First-principles data

crystal	case	method	result
an isolated pair of neutral S and Cd atoms	lowest electronic state found	scalar-relativistic r²SCAN	highest occupied orbital energy (2 Å apart) -5.70 eV; highest occupied orbital energy (2.2 Å apart) -5.47 eV
calcium–germanium neutral-atom pair in isolation	lowest electronic state found	scalar-relativistic r²SCAN	highest occupied orbital energy (1.8 Å apart) -3.18 eV; highest occupied orbital energy (2 Å apart) -3.48 eV; highest occupied orbital energy (2.2 Å apart) -3.61 eV; highest occupied orbital energy (2.4 Å apart) -3.78 eV
sulfur–titanium neutral-atom pair in isolation	lowest electronic state found	scalar-relativistic r²SCAN	highest occupied orbital energy (0.15 Å apart) -7.60 eV; highest occupied orbital energy (0.2 Å apart) -6.14 eV; highest occupied orbital energy (0.25 Å apart) -4.93 eV; highest occupied orbital energy (0.3 Å apart) -4.11 eV; highest occupied orbital energy (0.35 Å apart) -2.85 eV; highest occupied orbital energy (0.4 Å apart) -3.28 eV
titanium–cesium neutral-atom pair in isolation	lowest electronic state found	scalar-relativistic r²SCAN	highest occupied orbital energy (2.2 Å apart) -2.81 eV; highest occupied orbital energy (2.4 Å apart) -2.75 eV; highest occupied orbital energy (2.6 Å apart) -2.72 eV; highest occupied orbital energy (2.8 Å apart) -2.70 eV
tungsten–osmium neutral-atom pair in isolation	lowest electronic state found	scalar-relativistic r²SCAN	highest occupied orbital energy (0.45 Å apart) -3.23 eV; highest occupied orbital energy (0.5 Å apart) -4.19 eV; highest occupied orbital energy (0.6 Å apart) -3.46 eV; highest occupied orbital energy (0.7 Å apart) -3.92 eV; highest occupied orbital energy (0.8 Å apart) -4.18 eV; highest occupied orbital energy (0.9 Å apart) -4.68 eV
arsenic–zirconium neutral-atom pair in isolation	lowest electronic state found	scalar-relativistic r²SCAN	highest occupied orbital energy (0.7 Å apart) -4.18 eV; highest occupied orbital energy (0.8 Å apart) -3.76 eV; highest occupied orbital energy (0.9 Å apart) -3.26 eV; highest occupied orbital energy (1 Å apart) -2.75 eV; highest occupied orbital energy (1.1 Å apart) -3.67 eV; highest occupied orbital energy (1.2 Å apart) -3.76 eV
an isolated pair of neutral O and Nb atoms	lowest electronic state found	scalar-relativistic r²SCAN	highest occupied orbital energy (0.45 Å apart) -3.85 eV; highest occupied orbital energy (0.5 Å apart) -3.67 eV; highest occupied orbital energy (0.6 Å apart) -3.57 eV; highest occupied orbital energy (0.7 Å apart) -2.26 eV; highest occupied orbital energy (0.8 Å apart) -2.87 eV; highest occupied orbital energy (0.9 Å apart) -3.06 eV
an isolated pair of neutral H and Fe atoms	lowest electronic state found	scalar-relativistic r²SCAN	highest occupied orbital energy (0.6 Å apart) -5.14 eV; highest occupied orbital energy (0.7 Å apart) -5.02 eV; highest occupied orbital energy (0.8 Å apart) -4.84 eV; highest occupied orbital energy (0.9 Å apart) -4.66 eV; highest occupied orbital energy (1 Å apart) -4.49 eV; highest occupied orbital energy (1.1 Å apart) -4.34 eV
an isolated pair of neutral Sb and Hg atoms	lowest electronic state found	scalar-relativistic r²SCAN	highest occupied orbital energy (2.6 Å apart) -4.65 eV; highest occupied orbital energy (2.8 Å apart) -4.85 eV; highest occupied orbital energy (3 Å apart) -5.04 eV
an isolated pair of neutral Ge and Au atoms	lowest electronic state found	scalar-relativistic r²SCAN	highest occupied orbital energy (0.8 Å apart) -4.98 eV; highest occupied orbital energy (0.9 Å apart) -5.14 eV; highest occupied orbital energy (1 Å apart) -4.94 eV; highest occupied orbital energy (1.1 Å apart) -5.17 eV; highest occupied orbital energy (1.2 Å apart) -4.72 eV; highest occupied orbital energy (1.3 Å apart) -4.53 eV
iodine–rhenium neutral-atom pair in isolation	lowest electronic state found	scalar-relativistic r²SCAN	highest occupied orbital energy (0.4 Å apart) -5.51 eV; highest occupied orbital energy (0.45 Å apart) -4.90 eV; highest occupied orbital energy (0.5 Å apart) -4.66 eV; highest occupied orbital energy (0.6 Å apart) -3.00 eV; highest occupied orbital energy (0.7 Å apart) -3.29 eV; highest occupied orbital energy (0.8 Å apart) -3.94 eV
an isolated pair of neutral He and Lu atoms	lowest electronic state found	scalar-relativistic r²SCAN	highest occupied orbital energy (1.4 Å apart) -3.09 eV; highest occupied orbital energy (1.5 Å apart) -3.04 eV; highest occupied orbital energy (1.6 Å apart) -3.00 eV; highest occupied orbital energy (1.8 Å apart) -2.91 eV; highest occupied orbital energy (2 Å apart) -2.83 eV; highest occupied orbital energy (2.2 Å apart) -2.75 eV
nickel–osmium neutral-atom pair in isolation	lowest electronic state found	scalar-relativistic r²SCAN	highest occupied orbital energy (0.8 Å apart) -4.90 eV; highest occupied orbital energy (0.9 Å apart) -4.81 eV; highest occupied orbital energy (1 Å apart) -4.68 eV; highest occupied orbital energy (1.1 Å apart) -4.51 eV; highest occupied orbital energy (1.2 Å apart) -4.34 eV; highest occupied orbital energy (1.3 Å apart) -4.20 eV
gallium–rubidium neutral-atom pair in isolation	lowest electronic state found	scalar-relativistic r²SCAN	highest occupied orbital energy (2 Å apart) -2.81 eV; highest occupied orbital energy (2.2 Å apart) -2.69 eV; highest occupied orbital energy (2.4 Å apart) -2.59 eV; highest occupied orbital energy (2.6 Å apart) -2.50 eV; highest occupied orbital energy (2.8 Å apart) -2.40 eV
homonuclear pair of neutral iridium atoms in isolation	lowest electronic state found	scalar-relativistic r²SCAN	highest occupied orbital energy (1 Å apart) -4.79 eV; highest occupied orbital energy (1.1 Å apart) -4.52 eV; highest occupied orbital energy (1.2 Å apart) -4.36 eV; highest occupied orbital energy (1.3 Å apart) -4.41 eV; highest occupied orbital energy (1.4 Å apart) -4.48 eV; highest occupied orbital energy (1.5 Å apart) -4.56 eV
manganese–bismuth neutral-atom pair in isolation	lowest electronic state found	scalar-relativistic r²SCAN	highest occupied orbital energy (2.4 Å apart) -4.07 eV
nitrogen–lead neutral-atom pair in isolation	lowest electronic state found	scalar-relativistic r²SCAN	highest occupied orbital energy (0.5 Å apart) -3.22 eV; highest occupied orbital energy (0.6 Å apart) -2.96 eV; highest occupied orbital energy (0.7 Å apart) -2.52 eV; highest occupied orbital energy (0.8 Å apart) -1.37 eV; highest occupied orbital energy (0.9 Å apart) -1.61 eV; highest occupied orbital energy (1 Å apart) -2.16 eV
zirconium–bismuth neutral-atom pair in isolation	lowest electronic state found	scalar-relativistic r²SCAN	highest occupied orbital energy (1.4 Å apart) -4.16 eV; highest occupied orbital energy (1.5 Å apart) -3.88 eV; highest occupied orbital energy (1.6 Å apart) -3.42 eV; highest occupied orbital energy (1.8 Å apart) -4.06 eV; highest occupied orbital energy (2 Å apart) -3.82 eV; highest occupied orbital energy (2.2 Å apart) -4.46 eV
an isolated pair of neutral Tc and Cs atoms	lowest electronic state found	scalar-relativistic r²SCAN	highest occupied orbital energy (0.8 Å apart) -4.68 eV; highest occupied orbital energy (0.9 Å apart) -4.36 eV; highest occupied orbital energy (1 Å apart) -4.63 eV; highest occupied orbital energy (1.1 Å apart) -5.37 eV; highest occupied orbital energy (1.2 Å apart) -4.99 eV; highest occupied orbital energy (1.3 Å apart) -5.28 eV
lithium–tantalum neutral-atom pair in isolation	lowest electronic state found	scalar-relativistic r²SCAN	highest occupied orbital energy (0.9 Å apart) -5.05 eV; highest occupied orbital energy (1 Å apart) -4.95 eV; highest occupied orbital energy (1.1 Å apart) -4.85 eV; highest occupied orbital energy (1.2 Å apart) -4.76 eV; highest occupied orbital energy (1.3 Å apart) -4.67 eV; highest occupied orbital energy (1.4 Å apart) -4.57 eV
an isolated pair of neutral Lu and Hf atoms	lowest electronic state found	scalar-relativistic r²SCAN	highest occupied orbital energy (0.9 Å apart) -4.24 eV; highest occupied orbital energy (1 Å apart) -3.79 eV; highest occupied orbital energy (1.1 Å apart) -3.69 eV; highest occupied orbital energy (1.2 Å apart) -3.89 eV; highest occupied orbital energy (1.3 Å apart) -3.21 eV; highest occupied orbital energy (1.4 Å apart) -2.75 eV
an isolated pair of neutral Sb and Ba atoms	lowest electronic state found	scalar-relativistic r²SCAN	highest occupied orbital energy (1.4 Å apart) -2.36 eV; highest occupied orbital energy (1.5 Å apart) -2.13 eV; highest occupied orbital energy (1.6 Å apart) -2.83 eV; highest occupied orbital energy (1.8 Å apart) -2.81 eV; highest occupied orbital energy (2 Å apart) -2.74 eV; highest occupied orbital energy (2.2 Å apart) -3.23 eV
manganese–strontium neutral-atom pair in isolation	lowest electronic state found	scalar-relativistic r²SCAN	highest occupied orbital energy (0.25 Å apart) -3.38 eV; highest occupied orbital energy (0.3 Å apart) -4.27 eV; highest occupied orbital energy (0.35 Å apart) -4.64 eV; highest occupied orbital energy (0.4 Å apart) -4.98 eV; highest occupied orbital energy (0.45 Å apart) -4.61 eV; highest occupied orbital energy (0.5 Å apart) -4.00 eV
lithium–rhodium neutral-atom pair in isolation	lowest electronic state found	scalar-relativistic r²SCAN	highest occupied orbital energy (0.1 Å apart) -5.38 eV; highest occupied orbital energy (0.125 Å apart) -5.41 eV; highest occupied orbital energy (0.15 Å apart) -5.44 eV; highest occupied orbital energy (0.2 Å apart) -5.49 eV; highest occupied orbital energy (0.25 Å apart) -5.49 eV; highest occupied orbital energy (0.3 Å apart) -5.48 eV